{"compound": "Ca₂Cu₄AuGe₃", "space_group": "P-4m2", "method": "r2SCAN", "N(EF) [per eV per atom]": 0.36}
{"compound": "CeIrIn", "space_group": "P-62m", "method": "r2SCAN", "N(EF) [per eV per atom]": 1.23}
{"compound": "NbVSb₄", "space_group": "Cm", "method": "r2SCAN", "N(EF) [per eV per atom]": 0.16}
{"compound": "TiW₂Si₆", "space_group": "C222", "method": "r2SCAN", "N(EF) [per eV per atom]": 0.32}
{"compound": "Ag6InSb", "space_group": "Pmm2", "method": "r2SCAN", "N(EF) [per eV per atom]": 0.27}
{"compound": "Sr₂Zn₂GeSi", "space_group": "P-6m2", "method": "r2SCAN", "N(EF) [per eV per atom]": 0.16}
{"compound": "CaTa₄Se₈", "space_group": "R-3m", "method": "r2SCAN", "N(EF) [per eV per atom]": 0.52}
{"compound": "Ag₂Au₈Bi", "space_group": "C2/m", "method": "r2SCAN", "N(EF) [per eV per atom]": 0.26}
{"compound": "CaNb₃O₈", "space_group": "Cm", "method": "r2SCAN", "N(EF) [per eV per atom]": 0.086}
{"compound": "Y6Ge3SeS2", "space_group": "C2/m", "method": "r2SCAN", "N(EF) [per eV per atom]": 0.16}
{"compound": "Zr₃CoCu₂", "space_group": "Cmmm", "method": "r2SCAN", "N(EF) [per eV per atom]": 0.56}
{"compound": "NiPtAu₂", "space_group": "R3m", "method": "r2SCAN", "N(EF) [per eV per atom]": 0.42}
{"compound": "Co₂AlGe₂", "space_group": "P-3m1", "method": "r2SCAN", "N(EF) [per eV per atom]": 0.34}
{"compound": "Sr₃Zn₃Ga₈", "space_group": "C2/m", "method": "r2SCAN", "N(EF) [per eV per atom]": 0.34}
{"compound": "Sc₃Ag₂Sn", "space_group": "Cmmm", "method": "r2SCAN", "N(EF) [per eV per atom]": 0.81}
{"compound": "Sc₂Zn₂Al", "space_group": "Immm", "method": "r2SCAN", "N(EF) [per eV per atom]": 0.86}
{"compound": "Rh₁₂Ir₃Pt", "space_group": "P4/mmm", "method": "r2SCAN", "N(EF) [per eV per atom]": 1.15}
{"compound": "Ba₂ZnSnN", "space_group": "P2₁/m", "method": "r2SCAN+rVV10", "N(EF) [per eV per atom]": 0.32}
{"compound": "PuB4", "space_group": "P4/mbm", "method": "r2SCAN", "N(EF) [per eV per atom]": 0.30}
{"compound": "KSrPtO₃", "space_group": "C2/m", "method": "r2SCAN", "N(EF) [per eV per atom]": 0.45}
{"compound": "BaAgAu₂Sn", "space_group": "I-4m2", "method": "r2SCAN", "N(EF) [per eV per atom]": 0.42}
{"compound": "Sr₆Pt₂In", "space_group": "Immm", "method": "r2SCAN", "N(EF) [per eV per atom]": 0.59}
{"compound": "La₂Bi₂TeSe", "space_group": "P4mm", "method": "r2SCAN+rVV10", "N(EF) [per eV per atom]": 0.10}
{"compound": "Sc₂PtSi₂", "space_group": "P4/mbm", "method": "r2SCAN", "N(EF) [per eV per atom]": 0.37}
{"compound": "ZrSnSe2", "space_group": "R-3m", "method": "r2SCAN+rVV10", "N(EF) [per eV per atom]": 0.49}
{"compound": "Mg₆PtAg₃", "space_group": "P2₁/m", "method": "r2SCAN", "N(EF) [per eV per atom]": 0.27}
{"compound": "Mg₃NbPt₁₂", "space_group": "P4/mmm", "method": "r2SCAN", "N(EF) [per eV per atom]": 0.71}
{"compound": "Ba₂RhPd₃Bi₄", "space_group": "P-4m2", "method": "r2SCAN+rVV10", "N(EF) [per eV per atom]": 0.59}
{"compound": "MgMnB₄", "space_group": "Pbam", "method": "r2SCAN", "N(EF) [per eV per atom]": 0.11}
{"compound": "NiCuAu6", "space_group": "I4/mmm", "method": "r2SCAN", "N(EF) [per eV per atom]": 0.41}
{"compound": "HfTaNb6", "space_group": "Amm2", "method": "r2SCAN", "N(EF) [per eV per atom]": 1.35}
{"compound": "Ti₆FeCo", "space_group": "Amm2", "method": "r2SCAN", "N(EF) [per eV per atom]": 0.98}